Q: What does PBE+D3(BJ) give for MoReS2TeSe (Pm) (2 + 2 superlattice)?
A: The average DOS within approximately ±0.4 eV of the Fermi level is 0.418 states/eV per atom.

Task: estimate the HSE06@PBE result for a 2D sheet of bismuth(III) sulfide.
Answer: electron affinity 5.07 eV

Q: What does SCAN give for a 2D sheet of silicon?
A: The theoretical electronic band gap is 0.00 eV.

Task: estimate the DFT (LDA) result for VW (P4/nmm) (2 + 2 superlattice).
Answer: average DOS within approximately ±0.4 eV of the Fermi level 0.814 states/eV per atom